Computed values

monoclinic HfO₂, Hg_Hf, charge -1, spin 1/2, about C1 symmetry, nucleus: Hg with 6 O at 2.12 to 2.40 Å, part of the defect, 2.21 Å from the atom with the most spin
functional: DD-PBE0 on HSE06 geometries
remark: the isotropic part lacks core polarization
isotropic ¹⁹⁹Hg hyperfine coupling a: -1645 MHz
anisotropic ¹⁹⁹Hg hyperfine constant b (A∥ = a + 2b): -118 MHz

rutile SnO₂, Hg_Sn, charge -1, spin 1/2, about C2h symmetry, nucleus: Hg with 6 O at 2.14 to 2.31 Å, part of the defect and with the most spin
functional: r²SCAN on HSE06 geometries
remark: the isotropic part lacks core polarization
isotropic ¹⁹⁹Hg hyperfine coupling a: -1197 MHz
anisotropic ¹⁹⁹Hg hyperfine constant b (A∥ = a + 2b): -161 MHz

α-quartz SiO₂, Hg_Si, charge +1, spin 3/2, about C1 symmetry, nucleus: Hg with 2 O at 1.93 to 1.98 Å, part of the defect, 2.49 Å from the atom with the most spin
functional: DD-PBE0 on HSE06 geometries
remark: a lower, rearranged state exists; the ground state is unsure; the isotropic part lacks core polarization
isotropic ¹⁹⁹Hg hyperfine coupling a: -332 MHz
anisotropic ¹⁹⁹Hg hyperfine constant b (A∥ = a + 2b): -14.4 MHz